Compound, Case, Method, Remark, Average bismuth Born charge along a [e], Mean Bi BEC along b [e], Mean Bi Born charge Z* parallel to the c axis [e], Average titanium Born charge along a [e], Mean Ti BEC along b [e], Mean Ti Born charge Z* parallel to the c axis [e]
perovskite BaTiO3 with 1 Bi for Ba and 1 Li for Ba in 8 formula units, "lowest arrangement found, stress-free, space group P4mm, pseudocubic axes a ≤ b ≤ c", PBEsol on r2SCAN+rVV10 geometries, not checked against measurements, 4.85, 4.85, 3.56, 6.50, 6.50, 5.10